Computed values

Co2 Pt1 Rh9 (P4/mmm, no. 123) by r2SCAN with spin–orbit coupling -> magnetic anisotropy constant 0.72 MJ/m³, magnetic anisotropy energy 0.37 meV per magnetic atom
Co3 V2 Zn1 (P4/mmm, no. 123) by r2SCAN with spin–orbit coupling -> magnetic anisotropy constant -0.19 MJ/m³, magnetic anisotropy energy -0.028 meV per magnetic atom
Cr2 Ni1 Rh1 (Pmmn, no. 59) by r2SCAN with spin–orbit coupling -> magnetic anisotropy constant 0.41 MJ/m³, magnetic anisotropy energy 0.065 meV per magnetic atom
Fe4 Si1 (I4/m, no. 87) by r2SCAN with spin–orbit coupling -> magnetic anisotropy constant -0.39 MJ/m³, magnetic anisotropy energy -0.036 meV per magnetic atom; vs experiment: Fe4 Si1 (bcc, Im-3m): magnetic anisotropy constant 0.008 MJ/m³
Co1 Mg1 Sc3 (P2₁/m, no. 11) by r2SCAN with spin–orbit coupling -> magnetic anisotropy constant 0.070 MJ/m³, magnetic anisotropy energy 0.047 meV per magnetic atom
B2 Ga1 Mn2 (Cmmm, no. 65) by r2SCAN with spin–orbit coupling -> magnetic anisotropy constant 0.084 MJ/m³, magnetic anisotropy energy 0.013 meV per magnetic atom
Co1 Ni2 Pt1 Sc4 (R3̄m, no. 166) by r2SCAN with spin–orbit coupling -> magnetic anisotropy constant 0.19 MJ/m³, magnetic anisotropy energy 0.15 meV per magnetic atom
As1 Co2 P1 Sr1 (I4mm, no. 107) by r2SCAN with spin–orbit coupling -> magnetic anisotropy constant -0.22 MJ/m³, magnetic anisotropy energy -0.060 meV per magnetic atom
Al4 Pd5 Ti1 (P4/mmm, no. 123) by r2SCAN with spin–orbit coupling -> magnetic anisotropy constant -0.047 MJ/m³, magnetic anisotropy energy -0.043 meV per magnetic atom
Fe2 Ir1 W1 (P4/mmm, no. 123) by r2SCAN with spin–orbit coupling -> magnetic anisotropy constant -14.6 MJ/m³, magnetic anisotropy energy -2.4 meV per magnetic atom
Ca3 Co8 P8 Y1 (P4/mmm, no. 123) by r2SCAN with spin–orbit coupling -> magnetic anisotropy constant -0.37 MJ/m³, magnetic anisotropy energy -0.080 meV per magnetic atom
Pd5 V1 (Cmmm, no. 65) by r2SCAN with spin–orbit coupling -> magnetic anisotropy constant 0.031 MJ/m³, magnetic anisotropy energy 0.017 meV per magnetic atom